{"formula": "CoLaGe2(001)", "sg": "Cmcm", "case": "12.6 Å film", "xc": "r2SCAN meta-GGA", "WF [eV]": 3.82}
{"formula": "Zn5TiZr4(110)", "sg": "P4/mmm", "case": "9.2 Å film", "xc": "DFT-LDA", "WF [eV]": 4.24}
{"formula": "YGe3(100)", "sg": "Cmcm", "case": "6.0 Å film", "xc": "HSE06 hybrid DFT", "WF [eV]": 4.20}
{"formula": "LuPb2", "sg": "I4/mmm", "case": "(101) surface, 10.9 Å film", "xc": "r2SCAN meta-GGA", "WF [eV]": 3.76}
{"formula": "HfAs(001)", "sg": "Cmcm", "case": "10.9 Å film", "xc": "BEEF-vdW", "WF [eV]": 3.36}
{"formula": "FeCaC(101)", "sg": "P4/nmm", "case": "12.6 Å film", "xc": "r2SCAN meta-GGA", "WF [eV]": 3.79}
{"formula": "Nb4GeSe8", "sg": "F-43m", "case": "(001) surface, 5.2 Å film", "xc": "DFT (PBEsol)", "remark": "doubtful", "WF [eV]": 4.90}
{"formula": "VMo2B2", "sg": "P4/mbm", "case": "(101) surface, 9.6 Å film", "xc": "DFT-LDA", "WF [eV]": 4.36}
{"formula": "CuScY(101)", "sg": "P4/nmm", "case": "11.1 Å film", "xc": "DFT (PBEsol)", "WF [eV]": 2.83}
{"formula": "WNb(100)", "sg": "P4/nmm", "case": "11.3 Å film", "xc": "MS1", "WF [eV]": 4.53}
{"formula": "ZnAu3Y3Mg2(010)", "sg": "Amm2", "case": "6.5 Å film", "xc": "r2SCAN+SOC", "WF [eV]": 3.24}
{"formula": "ZrSeTe", "case": "2D sheet", "xc": "SOGGA", "WF [eV]": 4.97}